| Crystal | Case | Method | Remark | Core-level Hf 4f7/2 binding energy (from the vacuum level of the adsorbate-free surface, calibrated to one measured line) [eV] |
|---|---|---|---|---|
| F-terminated monoclinic HfO2(001) (7.6 bridging F/nm²) | surface Hf atom (bonded to 4 O and 2 F, and to F of the adsorbate; 1.1 Å below the adsorbate-free surface's top heavy atom) beside intact adsorbed hexafluoroacetylacetone (enol), surface coverage 0.95 nm⁻² | r2SCAN ΔSCF on r2SCAN+rVV10 geometries | its lab check passed, but had no case like this; one of several forms of this termination; the surface is metastable, as it has a lower form; its calibration, in a metal, may not carry over; at best metastable, as a reacted form is lower; less sure for a transition metal in a compound | 23.31 |